We ran hybrid DFT (HSE06) on rhombohedral NaSr3RuO6 (R-3c) and found that its computed lowest direct bandgap is 2.93 eV.
We ran DFT (r2SCAN) on La2Fe17C2 (C2/m) and found that its magnetic moment per atom is 1.97 μB per atom.
We ran DFT (r2SCAN) on cubic Co2MoGa (Fm-3m) and found that its Co atomic magnetic moment μ(Co) is 1.33 μ_B and its Mo atomic magnetic moment μ(Mo) is 0.44 μ_B.
When PbAl2Sb2O7 (R32) is calculated with DFT (r2SCAN), the mean atoms-in-molecules (AIM) basin volume for Pb is 23.2 Å^3, the mean atoms-in-molecules (AIM) basin volume for Al is 3.5 Å^3, the mean atoms-in-molecules (AIM) basin volume for Sb is 22.7 Å^3 and the mean atoms-in-molecules (AIM) basin volume for O is 17.1 Å^3.
We ran r²SCAN+U+rVV10 on tetragonal SrMnCl4 (I41/amd) and found that its mean atoms-in-molecules (AIM) basin volume for Sr is 18.5 Å^3, its mean atoms-in-molecules (AIM) basin volume for Mn is 14.4 Å^3 and its mean atoms-in-molecules (AIM) basin volume for Cl is 35.2 Å^3.
We ran DFT (r2SCAN) on orthorhombic SrRh2B2 (Fddd) and found that its Sr 4d PDOS at EF (states/eV/Sr atom) is 0.15, its Rh 4d PDOS at EF (states/eV/Rh atom) is 0.15 and its B 2p PDOS at EF (states/eV/B atom) is 0.16.
We ran DFT (r2SCAN) on monoclinic SrPd7Bi2P2 (C2/m) and found that its L* (CIELAB colour) is 75, its CIELAB red-green coordinate a* is 1, its CIELAB yellow-blue coordinate b* is 2 and its chroma in the CIE L*a*b* colour space is 2.
When triclinic C32H36FeN4 (P-1) is calculated with r²SCAN+rVV10, the ΔEf is -0.07 eV per atom.